compound; theory; remark; result
hexagonal CaAgP(0001) covered by cubic Ca(111); r2SCAN+rVV10 with HSE06 band edges; this method failed a lab check: a barrier's change between two metals on one substrate; "electron barrier -0.20 eV; hole barrier 0.34 eV"
P42/mnm TaO2(100) on Fm-3m Al(111); r2SCAN+rVV10; -; "work of separation 1.35 J/m²; shortest distance across 1.80 Å; contact potential 0.30 eV"
GaTe/HgI₂ vdW heterojunction; r2SCAN+rVV10; -; "binding energy 9.35 meV/Å²; spacing 3.811 Å; interface dipole -0.078 eV"
Hg0.4375Zn0.5625Te/MgTe on CdTe(110); HSE06 + spin-orbit coupling; -; "electron barrier from the first layer into the second 1.451 eV; hole barrier from the first layer into the second 0.954 eV; calculated first layer's gap 0.485 eV; calculated second layer's gap 2.891 eV"
hexagonal WC(112̄0) on monoclinic Lu₂WO₆(100); r2SCAN+rVV10; this method failed a lab check: work of separation; work of separation 2.29 J/m²
Nb deposited on amorphous SiO₂; r2SCAN with HSE06 band edges; "a learned potential made the glass; doubtful"; hole barrier 5.265 eV
La₂SiO₅(100) (X1 oxyorthosilicate structure) covered by Pd(111); r2SCAN+rVV10; this method failed a lab check: a work of adhesion's change between two substrates; "work of separation 1.14 J/m²; work of adhesion (at most twice the metal's surface energy) 1.14 J/m²; contact angle 114 degrees"
orthorhombic GeSe(100) covered by orthorhombic HfSi(001); r2SCAN+rVV10 with HSE06 band edges; this method failed a lab check: a barrier's change between two metals on one substrate; "electron barrier 0.17 eV; hole barrier 1.16 eV"
Si(111) contacted by PtZn; DFT (r2SCAN); -; interface energy 0.03 J/m²
Si(001) contacted by C₄₉-TiSi₂, with segregated Be; DFT (r2SCAN); -; interface energy 1.57 J/m²
trigonal La₂O₃(0001) on face-centered cubic Pt(100); r2SCAN+rVV10; "an idealized interface; this method failed its lab check"; "inverse interface capacitance with frozen ions 0.1 m²/F; added equivalent oxide thickness with frozen ions 0.0 Å"
InSe(0001) (P6̄m2) covered by D03 Fe₃Si(111); r2SCAN+rVV10 with HSE06 band edges; this method failed a lab check: a barrier's change between two metals on one substrate; "electron barrier 0.83 eV; hole barrier 0.27 eV"
CaMoO₄(112) (scheelite structure) covered by Pt₃Sn(111); r2SCAN+rVV10 with HSE06 band edges; -; electron barrier 1.12 eV
hexagonal BN(0001) covered by ζ-Fe2N-type V₂C(010); r2SCAN+rVV10 with HSE06 band edges; this method failed a lab check: a barrier's change between two metals on one substrate; "electron barrier 2.43 eV; hole barrier 3.09 eV"
HfTe₂ contact to 1L GaTe; r2SCAN+rVV10 with HSE06 band edges; this method failed a lab check: a barrier's change between two contacts, against spectra; "electron barrier 1.269 eV; hole barrier 0.854 eV"
orthorhombic PdS₂(001) on orthorhombic AlInN₂(100) [wurtzite (11-20)]; r2SCAN+rVV10; -; "work of separation 0.81 J/m²; shortest distance across 2.49 Å; interface dipole -0.50 eV"
TiFe2Ga on GaN(000-1); r2SCAN with HSE06 band edges; this method failed its lab check; "electron barrier 0.51 eV; hole barrier 2.64 eV"
tetragonal TiSb₂(101) on α-Li₃N(101̄0); r2SCAN+rVV10; this method failed a lab check: work of separation; work of separation 0.99 J/m²
tetragonal BiOF(001) deposited on tetragonal TmOI(001); r2SCAN+rVV10 with HSE06 band edges; 4f levels left out; valence offset (film less substrate) -0.74 eV
crystalline Hf₃AlN₄ deposited on amorphous HfSiO₄, interfacial oxygen 4.5 nm⁻²; DFT (r2SCAN); "a learned potential made the glass; this method failed its lab check"; effective work function 3.777 eV
In(101) on HfO2(001) (tetragonal zirconia structure); r2SCAN+rVV10; -; spacing 2.48 Å
cubic CdSe(110) deposited on monoclinic As₂Te₃(201); r2SCAN+rVV10 with HSE06 band edges; -; "valence offset (film less substrate) -0.71 eV; conduction offset (film less substrate) 0.02 eV"
In0.6875Ga0.3125P/GaAs0.9375P0.0625 on GaAs(001); HSE06 + spin-orbit coupling; -; "electron barrier from the first layer into the second 0.042 eV; hole barrier from the first layer into the second -0.358 eV; calculated first layer's gap 1.670 eV; calculated second layer's gap 1.354 eV"
cubic SrF₂(110) on body-centered cubic Nb(110); r2SCAN+rVV10; "an idealized interface; this method failed its lab check"; "inverse interface capacitance with relaxed ions -1.9 m²/F; added equivalent oxide thickness with relaxed ions -0.6 Å"